Simulation summary

Crystal; Symmetry; System; Theory; Mean electron effective mass [m_e]
rhombohedral sodium vanadium bismuth oxide (Na2VBiO6); R3; -; AM05; 0.57
HfZrSn2O8; Pmm2; -; AM05; 0.91
monoclinic indium aluminum gallium arsenide (In3Al3Ga2As8); Pm; -; DFT (LDA); 0.05
Mg2CrMoO8; Amm2; -; DFT-PBEsol; 3.10
monoclinic In3GaSe3S; Pm; sheet, layer number N = 1; PBE+D3(BJ); 0.19
orthorhombic Na3LiAgCl3Br2; Imm2; -; DFT-PBEsol; 0.40
rhombohedral cadmium zinc tin oxide (CdZnSn2O6); R3; -; AM05; 0.17
monoclinic PbMnCl2I2; P2/m; -; DFT-PBE; 1.53
W2SSe3; C2/m; sheet, 1 layer; DFT (LDA); 0.37
rhombohedral Cs2HF; R-3m; -; DFT-PBEsol; 0.54
rhombohedral cadmium mercury sulfide (Cd4HgS5); R3m; -; PBEsol+D3(BJ); 0.08
cubic vanadium cobalt silicide (VCoSi); F-43m; -; DFT (LDA); 0.34
orthorhombic Mg4S3Te; Amm2; -; DFT-PBE; 0.26
triclinic Mg4Sn2SiGeN8; P1; -; DFT-PBEsol; 0.23
monoclinic scandium indium nitride (Sc5InN6); C2/m; -; DFT-PBE; 0.28
rhombohedral zinc scandium gallium oxide (Zn2Sc3GaO8); R-3m; -; r2SCAN+D3(BJ); 0.35